At the r2SCAN+rVV10 level, the reaction WF6 → WF5* + F* (dissociative adsorption) on bare Cu2O(111) (1.24 nm² cell) (remark: other bonds change too) shows a saddle-point distance R(W···O) of the bond formed in the reaction of 1.85 Å, a saddle-point distance R(F···Cu) of the bond formed in the reaction of 1.79 Å and a TS bond length of the scissile W-F bond of 2.65 Å.